With optB88-vdW, we obtain for SnNiSb (space group R-3m, no. 166) a density of states within about 0.4 eV of the Fermi energy of 0.511 states/eV per atom.

Calculations on CuBa2O3 (space group Immm, no. 71) with MACE-MPA-0 (machine-learned potential) yield an enthalpy of formation of -2.1 eV atom⁻¹.

With DFT (LDA), we obtain for C_{N} in Al3NP2 (space group Imm2, no. 44) (site fraction 1/9) a computed width of the largest electronic gap close to EF of 0.262 eV and a computed highest occupied to lowest unoccupied eigenvalue gap of 0.000 eV.

With DFT-PBEsol, we obtain for the (11-20) surface of Ru3Rh3Co2 (space group R-3m) (4.0 Å film) a work function Φ of 4.5 eV.

With PBEsol+SOC, we obtain for Pb_{Mg} in PdLaMg2 (space group Cmcm, no. 63) (site fraction 1/12) a substitution energy of -0.5 eV.

With DFT (LDA), we obtain for PtSn2Se6 (space group P-31m, no. 162) a computed energy band gap of 0.8 eV.

With DFT-HSE06, we obtain for the (101) surface plane of Al4NiSc2Si2 (space group I4/mmm, no. 139) (7.8 Å thick film) a density of states within about 0.2 eV of the Fermi energy of 0.361 states/eV per atom.

Calculations on neutral Li_{i} in VNbI6 (space group P-31m, no. 162) (24 atoms/cell) with HISS (remark: doubtful) yield a computed width of the largest electronic gap close to EF of 0.696 eV.

With DFT-r2SCAN, we obtain for In4Ag (space group I4/mmm, no. 139) (remark: doubtful) a density of states within about 0.4 eV of the Fermi energy of 0.380 states/eV per atom.

With DFT-r2SCAN, we obtain for a substitutional vanadium impurity (16-fold site) in Nb (space group P63/mmc, no. 194) (site fraction 1/36) a substitution energy of 1.1 eV.

With DFT-r2SCAN, we obtain for Fe2SrOS2 (space group Pmmn, no. 59) (remark: not the ground state) an enthalpy of formation of -1.5 eV atom⁻¹.

Calculations on neutral Va_{V} in Al4VO7 (space group Cmcm, no. 63) (48 atoms/cell) with DFT-r2SCAN yield a mean radial shift ⟨Δr⟩ of the defect's first neighbours (negative if inward) of 0.193 Å and a largest displacement of a host atom of 0.297 Å.

Calculations on the (001) surface of Pd2In (space group Pnma) (8.2 Å film) with DFT-HSE06 yield a work function Φ of 4.3 eV.

Calculations on a neutral Sb-on-Ti antisite (14-fold site) in Ti6CoSb2 (space group P-62m) (27-atom cell, from the pure elements) with DFT-HSE06 (remark: doubtful: it includes the strain energy of another functional's geometry) yield a formation energy E_f of 0.4 eV.

Calculations on Al_{Si} (9-fold site) in Pd6LaSi4 (space group P-6m2, no. 187) (site fraction 1/12) with DFT-HSE06 yield a density of states within about 0.4 eV of the Fermi energy of 0.334 states/eV per atom.

Calculations on Pt3PdZr2Si4 (space group C222, no. 21) with DFT-r2SCAN yield a volume per atom of 16 Å³/atom.

With HISS, we obtain for cubic Laves phase Al2Tm a density of states within about 0.4 eV of the Fermi energy of 1.391 states/eV per atom, a spin polarization around the Fermi energy of -69.72 % and a largest single-site spin moment (m_max) of 1.573 Bohr magnetons.

With DFT-PBEsol, we obtain for Ru3Nb5 (space group P4/mmm, no. 123) a density of states within about 0.2 eV of the Fermi energy of 1.156 states/eV per atom, an elastic tensor component C11 of 252.3 GPa, an elastic tensor component C12 of 267.4 GPa, an elastic tensor component C13 of 198.8 GPa, an elastic tensor component C33 of 299.9 GPa and an elastic tensor component C44 of 69.97 GPa.

Calculations on F_{O} (3-fold site) in Cu2SrO3 (space group Cmmm, no. 65) (16.7% F-doped) with DFT (LDA) yield a density of states within about 0.4 eV of the Fermi energy of 0.320 states/eV per atom.

With DFT-HSE06, we obtain for Zn2Pd4Pt2TaSc7 (space group Cm, no. 8) (intermediate pair) (remark: doubtful: it includes the strain energy of another functional's geometry) a pair interaction energy (negative = attractive) of -0.359 eV.

Calculations on Mn_{Si} in Si2CN4 (space group Aea2, no. 41) (12.5% Mn-doped) with DFT-PBEsol (remark: doubtful: two programs disagree under PBEsol) yield a largest single-site spin moment (m_max) of 2.169 Bohr magnetons.

Calculations on a sheet of InYSe3 (space group P3m1, no. 156) (1 monolayer) with rSCAN (remark: doubtful) yield an ionisation energy of 7.1 eV.

With DFT-r2SCAN, we obtain for neutral v_{Zn} (8-fold site) in Zn4Mg6Ba (space group P-6m2, no. 187) (33 atoms per supercell, pure elements as reference) a formation energy E_f of 1.2 eV.

With DFT (LDA), we obtain for Zn_{Li} in CuBa2LiP2 (space group P-6m2, no. 187) (site fraction 1/4) a computed highest occupied to lowest unoccupied eigenvalue gap of 0.000 eV.